At the DFT (r2SCAN) level, monoclinic Na$_{3}$LiPb$_{2}$O$_{6}$ (C2/m) shows a mean atomic volume of 12.5 Å^3/atom.
At the DFT (r2SCAN) level, tetragonal La$_{2}$PdPt$_{4}$As$_{3}$ (P-4m2) shows a mean atomic volume of 19.7 Å^3/atom.